Simulation summary

Si<sub>2</sub>Te<sub>5</sub> (C2/m, #12) by WC (remark: doubtful: it relaxed to a cell whose proportions differ from the given one's by over 8%) → heat of formation 0.10 eV/atom
MoTe2 (C2/m) by SCAN → density of states N(E) averaged over approximately E<sub>F</sub> ± 0.2 eV 0.238 states/eV per atom
CO2-III (Cmce) by HSE06+D3 (remark: doubtful: two programs disagree under rVV10) → lattice parameter a 5.583 Å, lattice constant b 4.968 Å
PtCa<sub>2</sub>O<sub>4</sub> (Cmmm, #65), pressure: 6 GPa by r²SCAN (remark: doubtful) → hole effective mass (harmonic mean over directions) 1.678 m0
La<sub>2</sub>O<sub>2</sub>Cl<sub>5</sub> (Cmmm, #65) by PBEsol → heat of formation -1.75 eV/atom
Fe<sub>3</sub>HoB<sub>2</sub> (P6/mmm, #191) by HSE06 (remark: doubtful) → density of states N(E) averaged over approximately E<sub>F</sub> ± 0.2 eV 0.576 states/eV per atom
Nb4Fe5Ge (P4/mmm) by MACE-MPA-0 (machine-learned potential) → atomic volume 14.0 Å³/atom
Fe2Co5Ni (I4/mmm), -1% uniaxial strain along [001] by PBEsol → total energy per atom referenced to zero strain 0.517 meV/atom, longitudinal stress in uniaxial tension (+) or compression (−) -1.418 GPa